Computed values

Within PET-MAD-S 1.6 (machine-learned potential), orthorhombic Al3Y2 (Cmcm, #63) is found to have an enthalpy of formation of -0.50 eV/atom. Within DFT-LDA, monoclinic AlZn3Ca2 (Cm, #8) (remark: doubtful: it includes the strain energy of another functional's geometry) is found to have an enthalpy of formation of -0.31 eV/atom. tetragonal ZnLaCa (I4mm, #107) was studied in r2SCAN+SOC (remark: doubtful: it includes the strain energy of another functional's geometry), where its enthalpy of formation equals -0.19 eV/atom. monoclinic Ag2CuNi4Co5 (Cm, #8) was studied in r2SCAN meta-GGA, where its enthalpy of formation equals 0.22 eV/atom. Within SCAN, tetragonal SnBa4S5 (I4/m, #87) (remark: doubtful: it includes the strain energy of another functional's geometry) is found to have an enthalpy of formation of -2.00 eV/atom. Within HSE06 hybrid DFT, trigonal AlTa2Zr3C2 (P3m1, #156) (remark: doubtful: it includes the strain energy of another functional's geometry) is found to have an enthalpy of formation of -0.57 eV/atom. orthorhombic Ga5AlSr4 (Amm2, #38) was studied in SG4, where its enthalpy of formation equals -0.41 eV/atom. Within HSE06+D3(BJ), monoclinic Sn2NbHfS8 (Pm, #6) (remark: doubtful: it includes the strain energy of another functional's geometry) is found to have an enthalpy of formation of -1.01 eV/atom. Cr2HfZrN4 (R3m) was studied in GGA-PBEsol, where its enthalpy of formation equals -1.18 eV/atom. Within r2SCAN meta-GGA, monoclinic HgTi2Br4 (C2/m, #12) is found to have an enthalpy of formation of -1.20 eV/atom. Within vdW-DF3-opt1, monoclinic Hg2Ca3As2P2 (Cm, #8) (remark: doubtful: it includes the strain energy of another functional's geometry) is found to have an enthalpy of formation of -0.74 eV/atom. orthorhombic Tl2RbF7 (Cmmm, #65) was studied in r2SCAN meta-GGA, where its enthalpy of formation equals -2.27 eV/atom. Within r2SCAN+D3(BJ), triclinic InAl3Se10 (P1, #1) is found to have an enthalpy of formation of -0.62 eV/atom. orthorhombic Hf2MgO5 (Cmcm, #63) was studied in r2SCAN-L (remark: doubtful: it includes the strain energy of another functional's geometry), where its enthalpy of formation equals -3.52 eV/atom. Within GGA-PBEsol, tetragonal MnCoCaGe2 (I-4m2, #119) is found to have an enthalpy of formation of -0.43 eV/atom. Within GGA-PBEsol, monoclinic GaInY4O (Pm, #6) is found to have an enthalpy of formation of -1.21 eV/atom. hexagonal BiInMnZr6 (P-6, #174) was studied in GGA-PBEsol, where its enthalpy of formation equals -0.30 eV/atom. Within r2SCAN+D3(BJ)-ATM, orthorhombic TaTlSe3 (Pnma, #62) is found to have an enthalpy of formation of -0.77 eV/atom. monoclinic Sn2Te5 (C2/m, #12) was studied in TM (remark: doubtful: it includes the strain energy of another functional's geometry), where its enthalpy of formation equals -0.11 eV/atom. rhombohedral Al6Pt2WNb3 (R3m, #160) was studied in AM05 (remark: doubtful: it includes the strain energy of another functional's geometry), where its enthalpy of formation equals -0.59 eV/atom. Within r2SCAN+SOC, orthorhombic RuB (Immm, #71) is found to have an enthalpy of formation of -0.35 eV/atom. A sheet of InGaSe2 (C2/m) (1 layer) was studied in r2SCAN+D3(BJ), where its enthalpy of formation equals -0.60 eV/atom. tetragonal Fe2Ge (I4/mmm, #139) was studied in MACE-MPA-0 (machine-learned potential), where its enthalpy of formation equals -0.04 eV/atom. Within r2SCAN meta-GGA, monoclinic Al2Ga3N2Sb3 (Cm, #8) is found to have an enthalpy of formation of -0.18 eV/atom.